Calculated properties

| Formula | System | Method | Remark | Result |
|---|---|---|---|---|
| β-Si$_{3}$N$_{4}$ | Ge dopant on a N site (GeN), N site (3 × Si, 1.73–1.74 Å), q = +3 | r2SCAN meta-GGA | the vacancy's electrons may be shared out unevenly | N Bader charge (one atom, 3.3 Å from the defect center) -2.33 e; N Bader charge (one atom, 3.5 Å from the defect center) -2.32 e; q$_{Bader}$(Si) averaged over 2 atoms 3.5 Å from the defect center 3.10 e; q$_{Bader}$(N) averaged over 2 atoms 3.6 Å from the defect center -2.31 e; N Bader charge (one atom, 4.4 Å from the defect center) -2.36 e |
| silanol-terminated SiO$_{2}$ (α-cristobalite, (101) face) with 4.9 single ≡Si–OH sites per nm² | N atom (in C12H34HfN4; bonded to 2 C and Hf; one of 2 alike) of reacted Hf(NEtMe)4 (turned into C12H34HfN4 (with H2 from the slab, on O)), adsorbate coverage of 0.61 per nm² | r²SCAN on r²SCAN+rVV10 geometries | other products may be lower | ground-state QTAIM charge of N -1.30 e; q$_{Bader}$(N) with the core hole (hole charge included) -1.20 e; screening electrons gained by the adsorbate with the core hole (Bader count, which overstates charge transfer) 0.11; spread of the N 1s initial-state shifts across like atoms (highest minus lowest) 0.23 eV |
| pristine TiN(100) | N atom (bonded to 2 C and Si, and to Ti of the surface) of intact adsorbed SiMe3(NMe2), adsorbate coverage of 0.86 per nm² | r²SCAN on r²SCAN+rVV10 geometries | - | ground-state QTAIM charge of N -1.47 e |
| AlN(0001) with three NH$_{2}$ and one NH$_{3}$ per four outermost Al atoms, one on each | surface N atom (bonded to 2 H, and to Si of the adsorbate; donating an H bond to N; 2.8 Å above the adsorbate-free surface's top heavy atom) beside reacted Si2Cl6 (split into Cl5H2NSi2 (with NH2 from the slab, with no bond to the surface) and Cl (on Al)), adsorbate coverage of 1.00 per nm² | r²SCAN on r²SCAN+rVV10 geometries | the slab has an unscreened polarization field; other products may be lower | ground-state QTAIM charge of N -1.72 e; q$_{Bader}$(N) with the core hole (hole charge included) -1.46 e |
| am-Al$_{2}$O$_{3}$ with a surface OH concentration of 7.2 per nm² | N atom (bonded to 2 H and C, and to Al of the surface) of intact adsorbed aniline, adsorbate coverage of 0.90 per nm² | r²SCAN on r²SCAN+rVV10 geometries | one small patch, and a learned potential made the glass; the surface is metastable, as it has a lower form | ground-state QTAIM charge of N -1.35 e; q$_{Bader}$(N) with the core hole (hole charge included) -1.29 e; screening electrons gained by the adsorbate with the core hole (Bader count, which overstates charge transfer) 0.11 |
| bare Ru(0001) surface | N atom (bonded to 2 C and Si, and to Ru of the surface) of intact adsorbed SiMe3(NEt2), adsorbate coverage of 0.99 per nm² | r²SCAN on r²SCAN+rVV10 geometries | - | ground-state QTAIM charge of N -1.41 e; q$_{Bader}$(N) with the core hole (hole charge included) -1.29 e; screening electrons gained by the adsorbate with the core hole (Bader count, which overstates charge transfer) 0.46 |
| wurtzite GaN | vacancy–F complex (V$_\text{Ga}$–F$_\text{i}$), defect charge of -2 | r2SCAN meta-GGA | - | N Bader charge (one atom, 1.5 Å from the defect center) -0.83 e; q$_{Bader}$(N) averaged over 3 atoms 2.6 Å from the defect center -1.58 e; q$_{Bader}$(Ga) averaged over 2 atoms 2.6 Å from the defect center 1.62 e; Ga Bader charge (one atom, 2.7 Å from the defect center) 1.62 e; Ga Bader charge (one atom, 2.9 Å from the defect center) 1.62 e; N Bader charge (one atom, 3.2 Å from the defect center) -1.60 e |
| Si(100)-(2×1), with one NH2 and one H on each dimer, and every NH2 on the same side of the row | surface N atom (bonded to 2 H and Si; level with the surface's top heavy atom; one of 4 alike) | r²SCAN on r²SCAN+rVV10 geometries | - | ground-state QTAIM charge of N -1.60 e; q$_{Bader}$(N) with the core hole (hole charge included) -1.44 e |